Calculated properties

GGA-PBEsol run on ordered Sc0.75Al0.25N in P4/mmm, neutral oxygen at an interstitial site (O_i), supercell size: 32 atoms, reference: pure elements finished: formation energy = -0.98 eV
GGA-PBEsol run on CsCl-type TiRu, neutral missing ruthenium atom (VRu), supercell of 32 atoms, under ruthenium-rich conditions finished: formation energy = 2.83 eV
SevenNet-0 (machine-learned potential) run on Zn2SSe in Cm, neutral Zn vacancy (site 1 of 6), 36-atom cell, from the pure elements finished: formation energy = 2.31 eV
MACE-MPA-0 (machine-learned potential) run on TiO2 in C2221, neutral missing oxygen atom (VO) (site 1 of 3), supercell of 36 atoms, under oxygen-rich conditions finished: formation energy = 5.58 eV
MACE-MPA-0 (machine-learned potential) run on HfTe3, neutral missing tellurium atom (VTe) (next to 4 Hf) in a sheet, supercell of 32 atoms, under hafnium-rich conditions finished: formation energy = 0.69 eV
DFT-LDA run on SnGeO4 in P2/c, neutral Ge vacancy, 24-atom cell, from the pure elements (remark: doubtful: it includes the strain energy of another functional's geometry) finished: formation energy = 12.45 eV
r2SCAN+rVV10 run on TaW3Se4Te4 in P3m1, neutral tellurium-on-selenium antisite defect (TeSe) (site 1 of 4), supercell size: 36 atoms, reference: pure elements finished: formation energy = 0.63 eV
PET-OMat-S (machine-learned potential) run on Sn5SiGe6 in P31m, neutral Li interstitial, 36-atom cell, from the pure elements finished: formation energy = -0.38 eV
GGA-PBE run on NiAs-type NiTe in P63/mmc, neutral Te-on-Ni antisite, under +0.5% of biaxial strain in the (0001) plane, 32-atom cell, Te-rich (remark: doubtful: it includes the strain energy of another functional's geometry) finished: formation energy = 4.19 eV
LAK run on SnGe15 in P3m1, neutral Ge vacancy (site 6 of 15), 48-atom cell, Sn-rich (remark: doubtful: it includes the strain energy of another functional's geometry) finished: formation energy = 2.63 eV
GGA-PBE run on ordered In0.2Ga0.8P in Cm, neutral missing gallium atom (VGa) (site 3 of 4), supercell size: 30 atoms, reference: pure elements (remark: doubtful: it includes the strain energy of another functional's geometry) finished: formation energy = 3.87 eV
PET-OMat-S (machine-learned potential) run on GeSi5N8 in Pm, neutral Si vacancy (site 4 of 5), 28-atom cell, from the pure elements finished: formation energy = 11.18 eV
r²SCAN run on ThRh3 in Pm-3m, neutral thorium-on-rhodium antisite defect (ThRh), supercell of 32 atoms, under thorium-rich conditions (remark: doubtful) finished: formation energy = -0.15 eV
SevenNet-l3i5 (machine-learned potential) run on Bi13O20 in I23, neutral O vacancy (3-fold site), 33-atom cell, Bi-rich finished: formation energy = 0.07 eV
r²SCAN run on WMoB in P3m1, neutral tungsten-on-molybdenum antisite defect (WMo), supercell size: 27 atoms, reference: pure elements finished: formation energy = 0.05 eV
AM05 run on Mg3Sb2 in P-3m1, neutral F interstitial, 30-atom cell, Mg-rich (remark: doubtful: it includes the strain energy of another functional's geometry) finished: formation energy = -3.49 eV
AM05 run on Al3As2Sb in Imm2, neutral missing antimony atom (VSb), supercell size: 30 atoms, reference: pure elements (remark: doubtful: it includes the strain energy of another functional's geometry) finished: formation energy = 3.10 eV
PBE+D3(BJ) run on ordered WS1.25Se0.75 in Pm, neutral missing sulfur atom (VS) (site 2 of 5), supercell size: 24 atoms, reference: pure elements finished: formation energy = 3.70 eV
GGA-PBEsol run on ordered Mg0.5Zn0.5O in Cmmm, neutral native magnesium interstitial (Mg_i), supercell size: 32 atoms, reference: pure elements finished: formation energy = 0.65 eV
GGA-PBEsol run on ordered Na0.8Li0.2F in R-3m, neutral missing fluorine atom (VF) (site 2 of 3), supercell size: 30 atoms, reference: pure elements finished: formation energy = 6.50 eV
MACE-MPA-0 (machine-learned potential) run on BN in P-6m2, neutral missing boron atom (VB) (site 1 of 2), supercell of 48 atoms, under boron-rich conditions (remark: doubtful: it includes the strain energy of another functional's geometry) finished: formation energy = 6.72 eV
GGA-PBEsol run on ScCu2N2Cl in P-6m2, neutral Cl vacancy, 24-atom cell, from the pure elements finished: formation energy = 1.16 eV
PET-OMat-S (machine-learned potential) run on cadmoselite (CdSe), neutral native selenium interstitial (Se_i), supercell of 36 atoms, under cadmium-rich conditions finished: formation energy = 2.66 eV
GGA-PBE run on In2Ga3P2As3 in Cm, neutral missing gallium atom (VGa) (next to 2 As and 2 P), supercell size: 30 atoms, reference: pure elements (remark: doubtful: it includes the strain energy of another functional's geometry) finished: formation energy = 3.11 eV